Ti (titanium) (space group P6$_3$/mmc), bound vacancy–helium pair, He next to 3 Ti by r2SCAN (remark: not checked against measurements) => vacancy trapping energy of interstitial helium neglecting zero-point energy (positive when trapping is favorable) 1.28 eV, interstitial He–vacancy binding energy including zero-point energy (positive = attractive) 1.33 eV